Simulation summary

formula  space group  system  method  remark  result
SiClF2 on CsCl-structured RuSi(110), mixed Ru/Si termination  -  -  rev-vdW-DF2  -  shortest bond from adsorbate Si to surface Ru 2.35 Å; shortest bond from adsorbate Cl to surface Ru 2.58 Å; F-Si bond length within the adsorbate 1.61 Å; Si-Cl bond length within the adsorbate 2.21 Å
Fe  Im-3m  in shear on (001) along [100], other stresses relaxed  r2SCAN  not checked against measurements; functionals differ widely for this metal  engineering shear strain at the peak stress 14 %
fluorinated (10-10) facet of wurtzite-phase ZnO carrying 11.9 F per square nanometre  -  reaction Zn(acac)* + F* + Sn(acac)2(g) → Zn(acac)2* + SnF(acac)(g) at a top Zn atom (originally bonded to 4 F and 1 O), lateral cell area of 1.34 nm²  ωB97M-V//r²SCAN+rVV10  not checked against measurements; crowded by its periodic images; the surface is metastable, as it has a lower form  reaction energy of the ligand's uptake -0.83 eV
amorphous indium gallium zinc oxide with an atomic ratio of In:Ga:Zn = 1:4:1  -  O atom (bonded to 4 Ga at 1.84 to 2.28 Å), pristine, quenched model 1  r2SCAN  such values missed their lab check; a learned potential made the glass  quadrupole coupling C_Q of ¹⁷O 4.34 MHz; field-gradient asymmetry η 0.44
N on O's site in amorphous In-Ga-Zn oxide (In:Ga:Zn = 1:1:4)  -  at an O site originally bonded to Ga at 1.85 Å, Ga at 1.85 Å, Zn at 1.92 Å, Fermi level at the conduction band minimum, against ½N2 and ½O2  HSE06  a learned potential made the glass; not checked against measurements, and a related check on crystals missed; a single hole may be bound too weakly; one site in one model  formation energy (charge 0) 4.49 eV
4H-polytype SiC, (000-1) surface with bilayer steps, remaining dangling bonds terminated by H  -  reaction H2(g) + Cl* → H* + HCl(g) (exchange with a surface group; the two bonds swap partners) at a surface Si atom at a step's edge, H bonded to a neighbouring Si, A = 2.62 nm² per cell  ωB97M-V//r²SCAN+rVV10  not checked against measurements  adsorption energy before reaction (negative if bound) -0.06 eV; reaction energy (from the separated reactants to the separated products) 1.00 eV; reaction energy (from the separated reactants to the adsorbed products, before desorption) 0.76 eV; desorption energy of the gaseous product 0.24 eV
bare NiSi(010), in the setting Pnma, whose b is the shortest axis  -  tricarbonyl(trimethylenemethane)ruthenium adsorbed on a full inhibitor layer of (dimethylamino)trimethylsilane (bound by SiMe3(NMe2) → SiC5H14N* + ½ H2; 0.9 per nm²), 1.13 nm² cell, gas at 10 Pa  transition-state theory on optB88-vdW//r²SCAN+rVV10  not checked against measurements; the slab has a lower form; with estimated vibrations  log10 of the equilibrium fractional coverage by the intact molecule, ignoring reactions (250 °C) -7.1
gaseous Ir(O)H  -  name: hydridooxoiridium  ωB97X-D3(BJ)  -  zero-point energy 0.242 eV
hydroxylated MgO(111), with 13.1 bridging OH per nm²  -  Ti atom (bonded to 4 Cl, and to O of the surface) of intact adsorbed TiCl4, coverage 1.09 per nm²  r²SCAN ΔSCF on r²SCAN+rVV10 geometries  its lab check passed, but had no case like this; its calibration, in a metal, may not carry over; a bond of the surface opens; less sure, as electrons probably drifted into a level that the hole pulls down; less sure for a transition metal in a compound  core-level Ti 2p3/2 binding energy (from the vacuum level of the adsorbate-free surface, calibrated to one measured line) 460.41 eV
Nb in bcc Mo at the Σ = 3 symmetric tilt boundary, GB plane (112), rotation axis [1-10]  -  0.73 nm² per solute atom  r2SCAN  not checked against measurements  free-surface segregation energy from a substitutional site in bulk Mo (negative if bound) (solute at its most stable site on either fracture surface) -0.11 eV
isolated W atom on defective free-standing ML InSe (one V_Se, upper face)  -  -  r²SCAN+rVV10  not checked against measurements; may not be converged; the highest hop lies on one face, not in the crossing; assumes that the spin changes freely; leaving the opening costs more  barrier to pass through the sheet from its deepest site 3.93 eV
ordinary bond between two As atoms in the near-interface region of Al2O3 on (001)-oriented, As-terminated In0.5Ga0.5As  -  1.2 Å into the In0.5Ga0.5As from interface 2, the lower As-terminated (001) face of In0.5Ga0.5As against Al2O3, total charge 0, reaction: As-As + H2O → As-OH + H-As  RPBE  one path at one site in one model; an end point may not be fully relaxed; a doubtful saddle; no saddle lies above both ends; more than one step, with one saddle converged; not checked against measurements  reverse barrier 0.00 eV
HBr adsorbed on amorphous HfO2 with 6.7 OH per nm²  -  coverage 0.84 per nm², reacted: split into Br (unbound) and H (on O), 1 Br-H bond opened  ωB97M-V//r²SCAN+rVV10  not checked against measurements; one small patch, and a learned potential made the glass; other products may be lower  reactive adsorption energy from the gas (negative if exothermic) -1.33 eV
gaseous NbH  -  name: niobium monohydride  ωB97M-V without VV10//ωB97X-D3(BJ)  not checked against measurements  mean static electronic polarizability 13.0 Å³
reaction CO* → C* + O* on Si-terminated MnP-type RhSi(011) (axes b < a < c)  -  -  rev-vdW-DF2  a much lower path may exist  C-O distance in the transition state (breaking bond) 2.26 Å; magnitude of the transition state's imaginary frequency (rigid slab) 147 cm-1; net Bader charge on the adsorbate in the transition state -2.42 e; zero-point correction to the forward barrier -0.05 eV
gas-phase reaction GeH2I2 → GeHI2 + H  -  -  ωB97M(2)//PBE0-D3(BJ)  -  bond dissociation enthalpy at 298 K 323.7 kJ/mol